Formula; Symmetry; System; Method; Remark; Result
HgZnSeTe; P-4m2; Au substituting for Zn (AuZn) (next to 4 Se), 1 in 8; HSE06; -; "theoretical widest band gap in the vicinity of the Fermi level 0.338 eV; theoretical HOMO-LUMO gap 0.000 eV; cell spin magnetic moment 1 μB; largest atomic spin magnetic moment 0.215 μB"
SrMg2Ir4Si4; I-42m; neutral Mg vacancy (VMg), 33-atom cell; PBEsol; -; "average displacement of first-nearest-neighbor atoms away from the defect site -0.018 Å; maximum host-atom displacement 0.167 Å"
Sc3Zr; C2/m; neutral N interstitial, 32-atom cell; r²SCAN; -; average DOS within approximately ±0.4 eV of the Fermi level 1.414 states/eV per atom
Ba3As2P; P-62m; neutral P vacancy (VP), 36-atom cell, from the pure elements; PBEsol; -; formation enthalpy 1.88 eV
Cs2MnF5; P4/mmm; Cd substituting for Mn, 1 in 4; PBEsol; not the ground state; "cell spin magnetic moment 11 μB; largest atomic spin magnetic moment 3.414 μB"
copper(III) oxide (Cu2O3); Cmmm; -; r²SCAN; -; "average DOS within approximately ±0.4 eV of the Fermi level 0.345 states/eV per atom; spin polarization P close to the Fermi level -17.20 %; largest atomic spin magnetic moment 0.709 μB"
WTi2Si2C5; R3m; neutral Si vacancy (VSi) (site 1 of 2), 40-atom cell; HSE06; doubtful: the average over energy may be far from the value at the Fermi level itself, and can even change the other way; average DOS within approximately ±0.4 eV of the Fermi level 0.146 states/eV per atom
CdMgZn4Te6; Cm; -; SevenNet-l3i5+D3(BJ) (machine-learned potential); -; "VRH shear modulus G 14.69 GPa; Hill-averaged Young's modulus 39.81 GPa; maximum zone-centre vibrational frequency of the computational cell 266.7 cm-1; mixing enthalpy with respect to Cm CdZn5Te6 and Cm CdMg5Te6 7.414 meV per atom; polycrystalline Poisson's ratio ν (Hill average) 0.355; polycrystalline P-wave velocity 3.501 km/s"
Ni6HfGe4; P-6m2; Au substituting for Ni (11-fold site), 1 in 18; HSE06; -; ΔE_sub 1.18 eV
CdZn3S3Se; Pma2; In substituting for Cd (InCd), 1 in 4; r²SCAN; -; "lattice parameter along the a axis 7.957 Å; unit cell dimension b 7.902 Å; length of lattice vector c 5.599 Å; average distance from the impurity site to the 4 nearest atoms 2.587 Å; relative change in mean atomic volume 1.425 %"
Cu2HgSnTe4; I-42m; W substituting for Cu (WCu), 1 in 8; rMS-RPBEl; -; theoretical HOMO-LUMO gap 0.000 eV
W2MoGe3Si3; I4mm; -; PBEsol; -; wavenumber of the lowest-lying optical phonon at the Brillouin zone centre (negative if imaginary) 100.8 cm-1
PtNi3Si5; P3m1; neutral Ni vacancy (VNi) (next to 4 Si), 36-atom cell, from the pure elements; r²SCAN; -; formation enthalpy 0.67 eV
ordered As2S1.5Te1.5; -; Se substituting for Te (SeTe) (6-fold site) in a sheet, 1 in 6; HSE06@PBE; doubtful; electron affinity (EA) 4.67 eV
La2AsTe; R-3m; Pb substituting for As (PbAs), 25% Pb; OFR2; -; average DOS within approximately ±0.4 eV of the Fermi level 0.419 states/eV per atom
Co3PtNi2; C2/m; (100) surface, 11.4 Å film; HSE06; -; "average DOS within approximately ±0.2 eV of the Fermi level 0.283 states/eV per atom; spin polarization P close to the Fermi level -21.37 %; largest atomic spin magnetic moment 2.322 μB"
TlZnCl3; C2/m; -; HSE06; -; theoretical energy gap 5.14 eV
Cr; Im-3m; As substituting for Cr, 1 in 32; PBEsol+DMFT; -; "largest lasting magnetic moment of any d shell in the paramagnetic regime 0.134 μB; max. instantaneous d moment 1.938 μB"
LaMoN3; P21/m; -; r²SCAN; doubtful; hole effective mass mh* harmonically averaged over directions 1.084 m₀
antiperovskite MgCo3C; -; Cu substituting for Mg (CuMg), 25% Cu; HISS; doubtful: the run may have ended in a false, metastable or unconverged electronic or spin state; "average DOS within approximately ±0.4 eV of the Fermi level 0.235 states/eV per atom; spin polarization P close to the Fermi level -64.57 %; cell spin magnetic moment 23.32 μB; largest atomic spin magnetic moment 1.950 μB"
LaHfRh2(110) surface; P4/mmm; 6.9 Å film; HSE06; doubtful: it includes the strain energy of another functional's geometry; surface formation energy 1.13 J m⁻²
NaBa4B3N6; Im-3m; O substituting for N (ON), 1 in 12; HSE06; doubtful: it includes the strain energy of another functional's geometry; ΔE_sub -1.24 eV
La2Ni3AuAs4; P-4m2; neutral As vacancy (VAs) (site 3 of 3), 40-atom cell; PBEsol; -; average DOS within approximately ±0.4 eV of the Fermi level 0.470 states/eV per atom
CsAuF6; R-3m; (11-20) surface, 4.0 Å film; PBEsol+D3; -; surface formation energy 0.23 J m⁻²
Mo3B2; P4/mbm; -; LDA; -; average DOS within approximately ±0.4 eV of the Fermi level 0.531 states/eV per atom
ScPd7Ge2; I4/mmm; -; PBEsol; -; wavenumber of the lowest-lying optical phonon at the Brillouin zone centre (negative if imaginary) 76.66 cm-1
Mg6In2Ga(10-10) surface; P-62m; 6.9 Å film; HSE06; doubtful: it includes the strain energy of another functional's geometry; surface formation energy 0.66 J m⁻²
YMnNi4; F-43m; -; vdW-DF-cx; -; "average DOS within approximately ±0.4 eV of the Fermi level 0.865 states/eV per atom; spin polarization P close to the Fermi level -34.24 %; largest atomic spin magnetic moment 3.817 μB"
ScBiO3; R-3; -; LDA; -; "theoretical widest band gap in the vicinity of the Fermi level 2.271 eV; theoretical HOMO-LUMO gap 2.271 eV"
Pb2CdSnTe4(110) surface; P4mm; 9.5 Å film; r²SCAN; -; IP 4.30 eV
NbIr3; Pm-3m; -; r²SCAN+SOC; -; theoretical energy gap 0.00 eV
tetragonal perovskite cesium strontium chloride(100) surface; -; 15.5 Å film; HSE06; -; surface formation energy 0.23 J m⁻²